Computed values

| Crystal | Space group | Functional | Formation energy from the elements [eV atom⁻¹] |
|---|---|---|---|
| TiNb | Pm-3m, cubic | r2SCAN | 0.09 |